First-principles data

We ran optB86b-vdW on the (100) face of SrMgIn3 intermetallic (I-4m2) (9.3 Å film) (remark: doubtful) and found that its DOS within ~0.2 eV of E_F is 0.506 states/eV per atom.
We ran rMS-RPBEl on the (001) face of titanium molybdenum germanide (Ti2MoGe6) (C222) (13.4 Å film) and found that its DOS within ~0.2 eV of E_F is 0.664 states/eV per atom.
When the (10-10) face of Y3RuAl3Sn2 intermetallic (P-62m) (6.2 Å film) is calculated with HSE03, the DOS within ~0.2 eV of E_F is 0.682 states/eV per atom.
When the (100) face of gold indium tin antimonide (Au4In2SnSb) (I4/mmm) (14.0 Å film) is calculated with HISS (remark: doubtful), the DOS within ~0.2 eV of E_F is 0.391 states/eV per atom.
We ran hybrid DFT (HSE06) on the (100) surface of Ag5Cu2 (C2/m) (9.5 Å film) and found that its DOS within ~0.2 eV of E_F is 0.279 states/eV per atom.
We ran SCAN+rVV10 on a (100) thin film of SrMgPd intermetallic (about 8 Å thick, with Au for the outermost Pd) (remark: doubtful) and found that its DOS within ~0.2 eV of E_F is 0.520 states/eV per atom.
When TaWMo2 (Imm2) is calculated with LDA (VWN), the DOS within ~0.2 eV of E_F is 0.443 states/eV per atom and the mean magnitude of the group velocity on the Fermi surface is 7.396 10⁵ m/s.
When Sc4RhAu2Ag intermetallic (R-3m) is calculated with DFT (PBEsol), the DOS within ~0.2 eV of E_F is 0.789 states/eV per atom, the G_H is 31.55 GPa, the Young's modulus (Voigt–Reuss–Hill average) is 86.85 GPa, the elastic tensor component C11 is 170.5 GPa, the elastic tensor component C12 is 96.93 GPa and the elastic tensor component C13 is 83.97 GPa.
When Ru2CoNiAl4 (I4/mmm) is calculated with TM, the DOS within ~0.2 eV of E_F is 0.489 states/eV per atom.
We ran hybrid DFT (HSE06) on the (010) surface of Ba3In4Ge2 (C2/m) (9.5 Å film) and found that its DOS within ~0.2 eV of E_F is 0.440 states/eV per atom.
We ran DFT (PBEsol) on the (11-20) surface of BaMgAuAg (R3m) (7.1 Å film) (remark: doubtful) and found that its DOS within ~0.2 eV of E_F is 0.538 states/eV per atom.
When the (110) surface of V3PN (Cmcm) (11.7 Å film) is calculated with vdW-DF3-opt1, the DOS within ~0.2 eV of E_F is 0.852 states/eV per atom.
We ran hybrid DFT (HSE06) on the (10-10) face of scandium palladium silicide (Sc6PdSi2) (P-62m) (12.6 Å film) and found that its DOS within ~0.2 eV of E_F is 0.839 states/eV per atom.
When a (110) thin film of GeS4Sc5 (about 12 Å thick ({210} on the underlying cubic axes), with Y for the outermost Sc) is calculated with mBEEF, the DOS within ~0.2 eV of E_F is 0.470 states/eV per atom.
When the (100) face of La5IrGa2 intermetallic (Pbam) (19.8 Å film) is calculated with HSE12s, the DOS within ~0.2 eV of E_F is 0.831 states/eV per atom.
When the (100) face of Nb8Ir intermetallic (I4/mmm) (4.8 Å film) is calculated with hybrid DFT (HSE06), the DOS within ~0.2 eV of E_F is 0.748 states/eV per atom.
We ran DFT (r2SCAN) on the (110) face of Ca2PdIn intermetallic (P4/mmm) (9.9 Å film) and found that its DOS within ~0.2 eV of E_F is 0.426 states/eV per atom.
When the (110) surface of Ca3Mg4 (I4/mmm) (7.9 Å film) is calculated with DFT (PBEsol) (remark: doubtful), the DOS within ~0.2 eV of E_F is 0.852 states/eV per atom.
We ran hybrid DFT (HSE06) on the (10-10) face of Ti2CuAl3 intermetallic (P63/mmc) (8.9 Å film) and found that its DOS within ~0.2 eV of E_F is 0.348 states/eV per atom, its near-E_F spin polarization is -19.91 % and its max. atomic spin moment m_s is 1.185 Bohr magnetons.
We ran HISS on FeTi2Si2 (P4/mbm) and found that its DOS within ~0.2 eV of E_F is 0.184 states/eV per atom, its near-E_F spin polarization is 17.19 % and its max. atomic spin moment m_s is 2.927 Bohr magnetons.
We ran v2-sregTM on HfZr3Nb intermetallic (P-1) and found that its DOS within ~0.2 eV of E_F is 1.255 states/eV per atom.
When the Hf3In2PdPt2Zn (010) surface (Amm2) (19.3 Å film) is calculated with DFT (r2SCAN), the DOS within ~0.2 eV of E_F is 0.496 states/eV per atom.
We ran DFT (r2SCAN) on the (110) surface of Ba3Ca (P4/mmm) (16.9 Å film) and found that its DOS within ~0.2 eV of E_F is 1.546 states/eV per atom.
When the SiSn (001) surface (I213) (14.3 Å film, hydrogen-capped) is calculated with r²SCAN+SOC, the DOS within ~0.2 eV of E_F is 0.157 states/eV per atom.
We ran DFT (r2SCAN) on the SbTeY2 (110) surface (P4/mmm) (15.3 Å film) (remark: doubtful) and found that its DOS within ~0.2 eV of E_F is 0.413 states/eV per atom.
We ran DFT (r2SCAN) on the (001) face of Co2Ni intermetallic (I41/amd) (10.3 Å film) and found that its DOS within ~0.2 eV of E_F is 0.870 states/eV per atom and its max. atomic spin moment m_s is 2.072 Bohr magnetons.
We ran TASK on the (110) face of VW2Cr3 intermetallic (P4/mmm) (8.4 Å film) and found that its DOS within ~0.2 eV of E_F is 0.740 states/eV per atom.
We ran DFT (PBEsol) on a (100) thin film of SrAu2Al2 intermetallic (about 9 Å thick (on the ordered crystal's own axes), with In for the outermost Al) and found that its DOS within ~0.2 eV of E_F is 0.599 states/eV per atom.
We ran SCAN+rVV10 on PuRh3 intermetallic (Pm-3m) and found that its DOS within ~0.2 eV of E_F is 4.552 states/eV per atom and its mean magnitude of the group velocity on the Fermi surface is 0.889 10⁵ m/s.
When the (001) face of Cr6Rh5Pt intermetallic (Immm) (16.7 Å film) is calculated with DFT (PBEsol) (remark: doubtful), the DOS within ~0.2 eV of E_F is 1.240 states/eV per atom and the near-E_F spin polarization is 5.53 %.
When the (001) face of silver gold telluride (AgAuTe) (C2/m) (22.2 Å film) is calculated with SCAN+rVV10, the DOS within ~0.2 eV of E_F is 0.155 states/eV per atom.
We ran DFT (PBEsol) on Hf2PdCu intermetallic (P4/mmm) and found that its DOS within ~0.2 eV of E_F is 0.891 states/eV per atom, its mean magnitude of the group velocity on the Fermi surface is 3.488 10⁵ m/s, its G_H is 38.71 GPa, its Young's modulus (Voigt–Reuss–Hill average) is 107.2 GPa, its elastic tensor component C11 is 190.0 GPa and its elastic tensor component C12 is 142.0 GPa.